Computed values

We ran LAK on r2SCAN geometries on an O atom (bonded to 2 In and 2 Zn; 2.69 Å from the defect) at an O vacancy holding one H (charge -1; as H on metal; the missing O was bonded to 1 In, 1 Ga and 2 Zn; nearest metals Zn at 1.7 Å, Zn at 1.8 Å, Ga at 1.8 Å, In at 2.6 Å and Zn at 3.3 Å) in amorphous InGaZnO4 quenched at 270 K/ps (remark: such values missed their lab check; a learned potential made the glass; it may ionize in a larger cell; metals trap two of the electrons, and in HSE06 such forms are almost never as stable as charge +1) and found that its C_Q (e²qQ/h) of ¹⁷O is 2.76 MHz. When an O atom (bonded to 1 In and 3 Zn; 2.88 Å from the defect) at an O vacancy (charge +2; the missing O was bonded to 2 In and 1 Zn; nearest metals Zn at 2.1 Å, In at 2.2 Å, In at 2.3 Å, In at 3.3 Å and Zn at 3.5 Å) in amorphous In-Ga-Zn oxide (In:Ga:Zn = 2:1:3) is calculated with r²SCAN (remark: such values missed their lab check; a learned potential made the glass; the sign means little, as η is near 1), the C_Q (e²qQ/h) of ¹⁷O is 2.38 MHz and the electric field gradient asymmetry parameter is 0.94.